Simulation summary

| crystal | symmetry | case | method | remark | ⁹¹Zr anisotropic hyperfine coupling constant b (A∥ = a + 2b) [MHz] |
|---|---|---|---|---|---|
| monoclinic ZrO2 | P21/c | Mg on Zr's site next to a vacancy of O, charge -1, spin 1/2, on the O site with 3 Zr at a mean 2.09 Å, about C1 symmetry, nucleus: Zr with 7 O at 2.06 to 2.27 Å, 3.4 Å from the atom with the most spin | r2SCAN on HSE06 geometries | hardly checked against measurements for such a metal; the orbital term is left out, and may be large; the isotropic part lacks core polarization; in a test radical the isotropic part was over 25% off the all-electron value | 0.49 |
| ordered Hf₀.₅Zr₀.₅O₂ | Pc | H interstitial neighboring a substitutional Al impurity at the Hf site, polar orthorhombic phase, Hf and Zr in alternate (001) planes, charge +1, spin 1/2, about C1 symmetry, nucleus: Zr with 7 O at 2.04 to 2.29 Å, 2.28 Å from the atom with the most spin | HSE06 | a lower, rearranged state exists; the isotropic part lacks core polarization | -0.22 |